Calculations on a (100) slab of CaMgGe (Pnma) (18.5-Å-thick slab) with HSE yield an average nearest-neighbour interatomic distance of 2.863 angstrom, a slab thickness d between the centres of the outermost atoms of 17.98 angstrom and a minimum interatomic distance of 2.691 angstrom.